Calculated properties

- boron nitride (F-43m), B PKA, 4-fold coordinated by N, 184 atoms in the cell, 0 K, knock-on direction ≈3° from [-1-1-1] and 68° from an outward bond vector, N atom 4.7 Å ahead and 0.2 Å off that line: r²SCAN molecular dynamics peak displacement of the struck atom (11.9 eV recoil) 1.41 Å, peak displacement of the struck atom (14.3 eV recoil) 1.62 Å, peak displacement of the struck atom (17.2 eV recoil) 1.96 Å, peak displacement of the struck atom (18.8 eV recoil) 2.33 Å, peak displacement of the struck atom (20.6 eV recoil) 3.14 Å, peak displacement of the struck atom (22.6 eV recoil) 3.30 Å